Computed values

1. the first transition state in the aqueous cleavage of the V-O bond of VO(OH)2-OVO(OH)2 (a cluster model of V2O5) by H3PO4, 3 further explicit waters, etchant at 1 mol/L, a path on which the metal first binds the new group; at this point: V-O forms: B3LYP-D4/C-PCM imag. freq. (abs. value) 74 1/cm
2. N-terminated ε-TaN(10-11) with one Ta atom 0.9 Å below the surface replaced by Mo: RPBE on rescaled rev-vdW-DF2 geometries (remark: the same calculation in rev-vdW-DF2 missed its lab check on pure metals) E_sub (Mo replacing Ta, solid Mo and Ta as references) 1.19 eV, segregation energy ΔE_seg referenced to a like site 3.3 Å beneath the surface (negative values favour this site) -0.01 eV
3. non-crystalline In-Ga oxide of metal composition In:Ga = 1:5, In atom (bonded to 4 O; to 5 O without the defect; 2.22 Å from the defect) at an O vacancy holding one H (charge +1; as H on metal; the missing O was bonded to 1 In and 2 Ga; nearest metals Ga at 1.7 Å, In at 2.2 Å, Ga at 2.8 Å, Ga at 3.0 Å and Ga at 3.3 Å): r2SCAN (remark: such values missed their lab check, which had only other elements; a learned potential made the glass; includes a lasting rearrangement of the glass) indium-115 quadrupolar coupling C_Q 138 MHz, quadrupolar asymmetry parameter ηQ 0.25
4. the aqueous equilibrium [Co(CH2N5)2(H2O)4] ⇌ [Co(CH2N5)2(OH)(H2O)]⁻ + 2 H2O + H⁺, ligand, in any protonation state: 5-aminotetrazolate: ωB97M-V/SMD//B3LYP-D4 with 12 explicit outer waters (remark: this method missed its lab check; the method's mean absolute error on like measurements is 1.6 log units) acid dissociation exponent at 25 °C 11.7, ΔrG⦵(25 °C) 66.7 kJ mol⁻¹
5. MgZnO2 in space group Pmc2₁ with 3.12% Ce substitution on the Mg sublattice, 6.6×10²⁰ cm⁻³, ordered alloy, periodic array of neutral dopants, at the undoped r2SCAN lattice, no spin-orbit coupling: TASK on r2SCAN geometries (remark: the same calculation in HSE06 missed its lab check) calculated shift in band-gap energy when the undoped host is given as many electrons, balanced by a uniform positive background charge -0.048 eV, upward shift of the absorption onset energy (pristine host, same electron density, uniform neutralising background) 0.652 eV, electron optical effective mass (undoped host, same electron concentration, jellium background) 0.456 m_e, unscreened ħω_p (undoped host, same electron count, jellium background) 1.41 eV
6. vitreous LaAlO3, one Kr atom: PBE0-D3(BJ) on r2SCAN+rVV10 geometries (remark: not checked against measurements; a learned potential made the glass; in some cells a lower path may be missing, or the energy may include a settling of the glass, or what the saddle joins is unconfirmed, or the barrier is only a lower bound for its path, or counted from a lower form of the glass) median Ea for diffusion (highest transition state on the easiest route through the glass vs. the most stable site, n = 5 cells) 2.96 eV
7. reaction Co(tmeda)Cl2* + O* → Co(CH3N(CH3)CH2CHN(CH3)CH3)Cl2* + OH* on Co(0001), tmeda: tetramethylethylenediamine: harmonic transition-state theory on optB88-vdW//rev-vdW-DF2 (remark: the same calculation in rev-vdW-DF2 missed its lab check on barriers; a bond is so stretched that an adsorbate may be little more than its pieces; the barrier may be far too high, as the path may not begin at the reactant's lowest pose; further bonds break past the saddle) log10 of the forward rate constant in site⁻¹ s⁻¹ at 200 °C and unit coverages -12.3, log10 of the forward rate constant in site⁻¹ s⁻¹ at 300 °C and unit coverages -7.5, log10 of the forward rate constant in site⁻¹ s⁻¹ at 400 °C and unit coverages -4.2
8. parallel bilayer of GaSe-type AlS on GaS in AbbA CaaC stacking, sites lettered from the bottom, anions in capitals, strained to a common lattice: HSE06-D3(BJ) on r2SCAN+rVV10 geometries (remark: not checked against measurements; sensitive to the layer spacing, which this method didn't relax) E − E(AbbA BccB) -0.78 meV per unit cell
9. hydroxylated α-Al2O3(0001), with 15.3 bridging OH per nm², surface O atom (bonded to 2 Al, and to Si of the adsorbate; level with the adsorbate-free surface's top heavy atom; one of 2 alike) beside the adsorbed product of the step O-H* + O-SiHCl2* → (O)2SiHCl* + HCl (earlier: SiHCl3 binds at O-H and loses Cl as HCl), coverage 0.73 per nm²: HSE06 ΔSCF on r2SCAN+rVV10 geometries (remark: its lab check passed, but had no case like this; the product may have lower forms) binding energy Eb of the oxygen 1s level with respect to the vacuum level of the surface without adsorbates (calibrated to one measured line) 535.05 eV, ΔBE(O 1s) vs. the substrate peak 0.89 eV
10. wurtzite AlN in P63mc, complex of a Ca dopant on an Al site and a vacant Al site (Ca_Al–Va_Al), net spin 1 μB at charge -1 and 2 μB at charge -2, in a metastable form at charge -1: HSE06 (remark: may be a broken-symmetry spin state; the pair isn't bound at some charges) charge-state transition level (-/2-) referenced to the VBM 2.10 eV, charge-state transition level (-/2-) under the CBM 3.49 eV
11. loss of one H atom from adsorbed CHCHCHCHC to the surface, forming CCHCHCHC* and H*, on Si-terminated Mo5Si3(110): RPBE//rev-vdW-DF2 activation energy from the adsorbed reactant 0.51 eV
12. non-crystalline In–Ga–Zn oxide with [In]:[Ga]:[Zn] = 3:1:1, In atom (bonded to 6 O; 3.59 Å from the defect) at an O vacancy with one H 2.9 Å away (charge -1; as H on metal; the missing O was bonded to 2 In, 1 Ga and 1 Zn; the metals nearest to the vacant site are In at 1.4 Å, Ga at 1.7 Å, In at 2.5 Å, Zn at 2.5 Å and In at 3.6 Å): LAK on r2SCAN geometries (remark: such values missed their lab check, which had only other elements; a learned potential made the glass; metals trap two of the electrons, and in HSE06 such forms are almost never as stable as charge +1) indium-115 quadrupolar coupling C_Q 94 MHz